Computed values

According to vdW-DF2, neutral interstitial boron (B_{i}) in tetragonal EuRu2P2 [I4/mmm] (25-atom cell, chemical potentials of the pure elements) (remark: doubtful: it includes the strain energy of another functional's geometry) has an E_f of 3.15 eV.